First-principles data

Crystal  Space group  System  Theory  Remark  Result
strontium iron copper oxide (Sr2FeCuO4)  C2/m, #12  under 4.5 GPa pressure  r2SCAN+rVV10  -  net magnetization 0.00 μB/atom
Hf8NiCo3  P4/mmm  +1.5% biaxial strain in the (001) plane  PBEsol+DMFT  -  calculated energy band gap 0.00 eV
rubidium lithium aluminum hydride (RbLi3Al4H4)  Pm, #6  -  HSE06  -  calculated smallest valence-to-conduction band gap at the same k-point 0.906 eV
Ru-Ni-Cu compound RuNi3Cu4  Cmm2, #35  shear strain of +3.38% between the [010] and [100] directions  PBEsol  -  N(E) within ~0.2 eV of EF 1.217 states/eV per atom; spin polarisation near the Fermi level -28.31 %; largest single-site spin moment (m_max) 0.325 Bohr magnetons; energy difference ΔE with respect to the unstrained lattice 5.142 meV atom⁻¹; σ_shear 4.296 GPa
Ga4TiO8  C2/m  at 4 GPa  r2SCAN  -  a-axis lattice constant 12.10 Å; cell length b 3.020 Å; lattice parameter c 9.474 Å; density ρ 5.291 g cm⁻³; average nearest-neighbor distance ⟨dNN⟩ 1.866 Å; shortest O nearest-neighbour distance 1.820 Å
MgIn2  I4/mmm  -  PBEsol  -  N(E) within ~0.2 eV of EF 0.418 states/eV per atom; Fermi-surface average of vF 11.23 10⁵ m/s; shear modulus (VRH average) 8.67 GPa; VRH-averaged elastic modulus E 24.44 GPa; c11 60.63 GPa; c12 34.64 GPa
iridium nickel silicide (IrNiSi4)  R-3m, #166  +1.6% [0001] uniaxial strain  LDA  -  N(E) within ~0.2 eV of EF 0.222 states/eV per atom; energy difference ΔE with respect to the unstrained lattice 2.037 meV atom⁻¹; uniaxial stress (+ tensile, − compressive) 2.659 GPa
MgCuO2  I4mm  -  LDA (VWN)  -  N(E) within ~0.2 eV of EF 0.198 states/eV per atom; Fermi-surface average of vF 6.058 10⁵ m/s
LiNO3  R-3c, #167  +1.5% [1-100] uniaxial strain  GW (G0W0@PBE)  -  calculated smallest valence-to-conduction band gap at the same k-point 7.171 eV
Ni-Pt-Pd-Au compound NiPtPd4Au2  I4/mmm, #139  -  PET-OMat-S (machine-learned potential)  without LO-TO splitting  highest phonon wavenumber at q = 0 (without LO–TO splitting) 197 cm-1
Cd2S3Sn4Te3  P3m1, #156  -  r2SCAN  -  V/N 26.8 Å3/atom
SSeSnZn  P3m1, #156  -  r2SCAN+rVV10  -  effective mass of electrons 0.57 m_0